Simulation summary

Within DFT-PBEsol, a (10-10) film of Pd2Ga2Al (about 11 Å thick (on the ordered crystal's own axes), with Zn for the outermost Ga) is found to have an electronic density of states near the Fermi level (within about 0.2 eV) of 0.421 states/eV per atom. Within PET-OMat-S (machine-learned potential), an indium substitutional on antimony (next to 3 Cr and 3 Fe) in trigonal chromium iron antimonide CrFe₃Sb₄ in #164 (site fraction 1/16) is found to have a substitutional energy of 0.88 eV. Within r2SCAN+D3(BJ), a 2D sheet of tetragonal AcSbOSe₂ in #129 (1-layer slab) is found to have a calculated minimum direct band gap of 0.235 eV. A nitrogen substitutional on sulfur in orthorhombic BaIn₂S₂Se₂ in #66 (site fraction 1/8) was studied in r2SCAN+D3(BJ)-ATM, where its total spin magnetic moment of the cell equals 1 μ_B and its highest spin magnetic moment among all atomic sites equals 0.763 μ_B. Within optB88-vdW, a neutral Se-on-S antisite (next to 2 Mo and 1 Nb) in NbMoS2Se2 in P-1 (24-atom cell) is found to have an electronic density of states near the Fermi level (within about 0.4 eV) of 0.550 states/eV per atom. Within DFT-r2SCAN, the (112̄0) trigonal Ge₃Si₂C surface in #156 (5.6 Å slab) (remark: doubtful: it includes the strain energy of another functional's geometry) is found to have a surface energy of 0.87 J m⁻². A 2D sheet of monoclinic Ge₂Sb₄STe₇ in #6 (2 ML) was studied in r2SCAN+rVV10, where its energy of cleavage equals 0.39 J m⁻². tetragonal zirconium molybdenum tungsten germanide Zr₈MoWGe₆ in #121 was studied in BEEF-vdW, where its formation energy per atom equals -0.66 eV per atom. A neutral vacancy on the tungsten sublattice in monoclinic Ba₃WO₅Cl₂ in #11 (44-site supercell) was studied in DFT-HSE06, where its average nearest-neighbor outward relaxation at the defect site equals -0.232 Å and its largest displacement of a host atom equals 1.770 Å. tetragonal palladium copper arsenide Pd₅CuAs in #123 was studied in HSEsol, where its electronic density of states near the Fermi level (within about 0.4 eV) equals 0.361 states/eV per atom. tetragonal iron iridium oxide FeIrO₄ in #109 was studied in DFT-r2SCAN, where its electronic density of states near the Fermi level (within about 0.4 eV) equals 0.403 states/eV per atom, its near-EF spin polarization equals 28.84 % and its highest spin magnetic moment among all atomic sites equals 3.703 μ_B. Within mTASK, the (10-10) surface of In2AlPAs2 in P-3m1 (10.0 Å film) is found to have an E_vac − EF of 4.21 eV. Within DFT-r2SCAN, the (112̄0) trigonal Cd₃ZnS₂Te₂ surface in #156 (8.5 Å slab) is found to have a surface energy of 0.25 J m⁻². Within N12, S substituting for N (site 2 of 3) in Zn3MoN4 in Pmn21 (1 in 16) is found to have a total spin magnetic moment of the cell of 1 μ_B and a highest spin magnetic moment among all atomic sites of 0.585 μ_B. The (110) surface of Hf2MoIn in P4/mmm (9.7 Å film) was studied in DFT-r2SCAN, where its surface energy equals 1.98 J m⁻². Within r2SCAN+rVV10, the (100) orthorhombic actinium cobalt chloride Ac₄CoCl₅ surface in #71 (8.0 Å slab) (remark: doubtful: the gap is so narrow that the bands may be crossed or inverted) is found to have a calculated E_gap of 0.11 eV. Within PET-MAD-S 1.6+D3(BJ) (machine-learned potential), monoclinic cesium potassium indium fluoride Cs₂KInF₄ in #8 is found to have a volume per atom of 24.2 Å³ per atom. Within OFR2, Al3InPAsSb2 in Amm2 is found to have a formation energy per atom of -0.30 eV per atom. Within DFT-HSE06, a zinc substitutional on gallium in hexagonal intermetallic Sr₅Ga₂Al₃Sn in #187 (site fraction 1/6) (remark: doubtful: it includes the strain energy of another functional's geometry) is found to have a substitutional energy of 0.65 eV. the (100) tetragonal intermetallic YZrBi surface in #139 (8.5 Å slab) was studied in optB86b-vdW, where its electronic density of states near the Fermi level (within about 0.2 eV) equals 1.442 states/eV per atom. Within r2SCAN+rVV10, the (100) monoclinic intermetallic CoAu₃Cu₂Sn₆ surface in #12 (6.5 Å slab) is found to have an electronic density of states near the Fermi level (within about 0.2 eV) of 0.497 states/eV per atom. Within DFT-PBEsol, trigonal Nb₄Ga₂BC in #162 is found to have an electronic density of states near the Fermi level (within about 0.4 eV) of 0.361 states/eV per atom. Within r2SCAN+SOC, the (110) tetragonal calcium zinc germanide Ca₅Zn₄Ge surface in #123 (7.6 Å slab) (remark: doubtful: it includes the strain energy of another functional's geometry) is found to have a surface energy of 0.75 J m⁻². Within WC, a neutral Pt vacancy in La3Pt2Si4 in C2/m (27-atom cell) is found to have an electronic density of states near the Fermi level (within about 0.4 eV) of 0.634 states/eV per atom.